In3NaK2Cl6 [C2/m]
functional: r2SCAN+rVV10
hole eff. mass (13° from c): 2.4 m0
mh* along b: 3.4 m0
hole effective mass at 13 degrees from the direction perpendicular to the bc plane: 8.4 m0

Co5Si [Cmmm]
functional: r2SCAN
slope of ln(magnetic moment) vs. ln(volume): 0.61
K: 212 GPa

RhRu5Ta2 [Pbam]
functional: r2SCAN
number of electrons in occupied 5d states per Ta atom: 3.8
band center ε_5d − EF of occupied Ta states: -2.92 eV
number of electrons in occupied 4d states per Ru atom: 7.2
band center ε_4d − EF of occupied Ru states: -2.65 eV
number of electrons in occupied 4d states per Rh atom: 8.2
band center ε_4d − EF of occupied Rh states: -3.06 eV

TiRb2I4Cl2 [C2/m]
functional: r2SCAN+rVV10
n-type DOS effective mass: 5.5 m0
effective density of states for electrons at T = 300 K: 3.2e+20 per cm³
energy of the next conduction band above the lowest one: 0.15 eV
valence-band hole effective mass: 1.4 m0
hole DOS effective mass: 3.2 m0
valence band effective density of states Nv at 300 K: 1.4e+20 per cm³

KCoCdH6 [P312]
functional: r2SCAN
n-type DOS effective mass: 2.2 m0
effective density of states for electrons at T = 300 K: 8.1e+19 per cm³
energy of the next conduction band above the lowest one: 1.55 eV
valence-band hole effective mass: 31 m0
hole DOS effective mass: 34 m0
valence band effective density of states Nv at 300 K: 5e+21 per cm³

Sn3Pd4Ca2 [Cmce]
functional: r2SCAN
mean atoms-in-molecules (AIM) basin volume for Ca: 14.1 Å³
mean atoms-in-molecules (AIM) basin volume for Pd: 22.6 Å³
mean atoms-in-molecules (AIM) basin volume for Sn: 22.6 Å³

CoFe4V [P4/mmm]
functional: r2SCAN
reflectance at 450 nm: 53 %
reflectance at 550 nm: 53 %
reflectance at 633 nm: 54 %
reflectance at 650 nm: 54 %

rutile-type MnF2
functional: r2SCAN + SOC
magnetocrystalline anisotropy constant: 0.46 MJ/m³
magnetocrystalline energy: 0.11 meV per magnetic atom

Ga4CaSe7 [Pmn21]
functional: r2SCAN+rVV10
volume per atom: 26.5 Å³ per atom

Ni8GeAs2 [C2/m]
functional: r2SCAN
average Ni Bader charge: 0.04 e
average Ge Bader charge: 0.15 e
average As Bader charge: -0.23 e

Nb2TiZr [P4mm]
functional: r2SCAN
E_f: 0.05 eV per atom

SnPt6Pd12 [R-3], Sn-119 Moessbauer spectrometry
functional: r2SCAN
Sn Mössbauer isomer shift with respect to CaSnO3 or SnO2: 1.40 mm/s